{"compound": "NiW", "space_group": "P4/mmm", "method": "AM05+SOC", "D(E) averaged from about 0.2 eV below to about 0.2 eV above E_F [states/eV per atom]": 0.914}
{"compound": "InGa2AlO6", "space_group": "R3", "system": "-1.5% biaxial strain in the (0001) plane, other dimensions held", "method": "PBE0@PBE", "calculated direct band gap [eV]": 5.094}